Simulation summary

At the r²SCAN level, an O atom (neighbours Ga at 1.92 Å (which has 4 O), Ga at 1.95 Å (4 O), Zn at 2.03 Å (4 O), Zn at 2.10 Å (4 O); 3.13 Å from the defect) at an O vacancy (charge +1; the missing O was bonded to 2 Ga and 1 Zn; nearest metals Ga at 1.8 Å, Zn at 2.0 Å, Ga at 2.7 Å, Ga at 3.5 Å and Ga at 3.6 Å) in amorphous Ga-Zn oxide (Ga:Zn = 1:1) (remark: not checked against measurements; a learned potential made the glass; this form is never the stable one in HSE06) shows a contact hyperfine parameter for O-17 of -28.4 MHz, a ¹⁷O hyperfine coupling A_xx (smallest-magnitude principal value) of -18.9 MHz, an intermediate-magnitude principal value of the ¹⁷O hyperfine tensor of -19.1 MHz and an oxygen-17 principal hyperfine parameter A of largest magnitude of -47.3 MHz.